Computed values

Calculations on the gas-phase dissociation CoCl2(OMe2) → CoCl2 + Me2O with ωB97M-V//ωB97X-D3(BJ) (remark: not checked against measurements) yield a bond dissociation energy at 0 K of 0.87 eV.

With B2GP-PLYP-D3(BJ)//ωB97X-D3(BJ), we obtain for the gas-phase dissociation InMe2(nPr) → InMe(nPr) + CH3 (remark: not checked against measurements) a bond dissociation energy at 0 K of 2.62 eV.

With B2GP-PLYP-D3(BJ)//ωB97X-D3(BJ), we obtain for the gas-phase dissociation IrMeF2 → IrF2 + CH3 (remark: not checked against measurements) a bond dissociation energy at 0 K of 2.53 eV.

Calculations on the OH + Br channel of gas-phase HOBr dissociation with ωB97M-V//ωB97X-D3(BJ) (remark: not checked against measurements) yield a bond dissociation energy at 0 K of 2.03 eV.

Calculations on the gas-phase dissociation IrMe(CO) → IrMe + CO with CCSD(T)//ωB97X-D3(BJ) (remark: not checked against measurements; includes a large, rough spin-orbit shift) yield a bond dissociation energy at 0 K of 2.23 eV.

Calculations on the gas-phase dissociation GeMe(vinyl) → GeMe + C2H3 with PBE0-D3(BJ)//ωB97X-D3(BJ) (remark: not checked against measurements) yield a bond dissociation energy at 0 K of 3.12 eV.

Calculations on the gas-phase dissociation SiEt(NMe2)3 → SiEt(NMe2)2 + NMe2 with PBE0-D3(BJ)//ωB97X-D3(BJ) (remark: not checked against measurements) yield a bond dissociation energy at 0 K of 3.93 eV.

With ωB97M-V//ωB97X-D3(BJ), we obtain for the gas-phase dissociation Ir(allyl)(CO) → Ir(CO) + allyl (remark: not checked against measurements) a bond dissociation energy at 0 K of 2.88 eV.

Calculations on the gas-phase dissociation IrBr(CO)3 → IrBr(CO)2 + CO with PBE0-D3(BJ)//ωB97X-D3(BJ) (remark: not checked against measurements) yield a bond dissociation energy at 0 K of 1.62 eV.

Calculations on the gas-phase dissociation GeHMe3 → GeMe3 + H with ωB97M-V//ωB97X-D3(BJ) (remark: not checked against measurements) yield a bond dissociation energy at 0 K of 3.61 eV.

With r2SCAN-D4//ωB97X-D3(BJ), we obtain for the gas-phase dissociation In(OMe)3 → In(OMe)2 + OCH3 (remark: not checked against measurements) a bond dissociation energy at 0 K of 2.50 eV.

Calculations on the gas-phase dissociation Rh(acac)(cod) → Rh(acac) + cod (acac: acetylacetonato, cod: 1,5-cyclooctadiene) with PBE0-D3(BJ)//ωB97X-D3(BJ) (remark: not checked against measurements; a ground state's spin is unsure) yield a bond dissociation energy at 0 K of 3.83 eV.

Calculations on the gas-phase dissociation FeH2(CO) → FeH2 + CO with B2GP-PLYP-D3(BJ)//ωB97X-D3(BJ) (remark: not checked against measurements; a ground state's spin is unsure) yield a bond dissociation energy at 0 K of 0.31 eV.

Calculations on the CF3CFBr + F channel of gas-phase C2F5Br dissociation (parent molecule: bromopentafluoroethane) with r2SCAN-D4//ωB97X-D3(BJ) (remark: not checked against measurements) yield a bond dissociation energy at 0 K of 4.80 eV.

Calculations on the gas-phase dissociation W(NtBu)(NMe2)2 → W(NMe2)2 + NtBu with B2GP-PLYP-D3(BJ)//ωB97X-D3(BJ) (remark: not checked against measurements; a ground state's spin is unsure) yield a bond dissociation energy at 0 K of 6.21 eV.

Calculations on the AsBr + Cl channel of gas-phase AsClBr dissociation with ωB97M-V//ωB97X-D3(BJ) (remark: not checked against measurements) yield a bond dissociation energy at 0 K of 3.14 eV.

With B2GP-PLYP-D3(BJ)//ωB97X-D3(BJ), we obtain for the AsOF + F channel of gas-phase AsOF2 dissociation (remark: not checked against measurements) a bond dissociation energy at 0 K of 2.19 eV.

With r2SCAN-D4//ωB97X-D3(BJ), we obtain for the RuO3 + O channel of gas-phase RuO4 dissociation (remark: not checked against measurements) a bond dissociation energy at 0 K of 4.58 eV.

With PBE0-D3(BJ)//ωB97X-D3(BJ), we obtain for the gas-phase dissociation BCl2(acac) → BCl2 + acac (acac: acetylacetonato) (remark: not checked against measurements) a bond dissociation energy at 0 K of 5.64 eV.

With CCSD(T)//ωB97X-D3(BJ), we obtain for the gas-phase dissociation InH2(OiPr) → InH(OiPr) + H (remark: not checked against measurements) a bond dissociation energy at 0 K of 2.96 eV.

With B2GP-PLYP-D3(BJ)//ωB97X-D3(BJ), we obtain for the TaClBr3 + Cl channel of gas-phase TaCl2Br3 dissociation (remark: not checked against measurements) a bond dissociation energy at 0 K of 3.67 eV.

Calculations on the gas-phase dissociation OsI → Os + I with ωB97M-V//ωB97X-D3(BJ) (remark: not checked against measurements) yield a bond dissociation energy at 0 K of 2.32 eV.

Calculations on the gas-phase dissociation CuCl2 → CuCl + Cl with CCSD(T)//ωB97X-D3(BJ) (remark: not checked against measurements) yield a bond dissociation energy at 0 K of 2.48 eV.

With r2SCAN-D4//ωB97X-D3(BJ), we obtain for the gas-phase dissociation CH2F2 → CHF2 + H (remark: not checked against measurements) a bond dissociation energy at 0 K of 4.06 eV.